DFT results

PET-OMat-S (machine-learned potential) predicts that HfW2MoN4 [Pm] has a formation energy of -0.68 eV per atom. PET-MAD-S 1.6 (machine-learned potential) gives TiTaSi4 [C2/m] a formation energy of -0.45 eV per atom. PET-OMAD-S (machine-learned potential) gives Pd$_{2}$Ga$_{9}$Pb [P4/m] (pair in the far arrangement) an interaction energy of the pair (negative for attraction) of 0.140 eV. PBE gives the (11-20) surface of TaNbN2 [P-6m2] (7.4 Å film) a density of states within about 0.2 eV of the Fermi level of 0.545 states/eV per atom. r2SCAN gives CsRbNi2Cl6 [P-6m2] (remark: doubtful) a hole mass (harmonic mean over directions) of 1.545 m_e. PBE gives anatase HfO2 [I41/amd] a calculated band gap of 4.37 eV. Measurements on HfO2 (monoclinic, P21/c) find a band gap of 5.7 eV. rev-vdW-DF2 gives an ultrathin sheet of Sn$_{3}$Ge$_{5}$S$_{3}$Se$_{5}$ [Pm] (1L) a hole mass (harmonic mean over directions) of 0.272 m_e. PBE gives SnSi2Ge3 [Imm2] a bulk modulus of 61 GPa.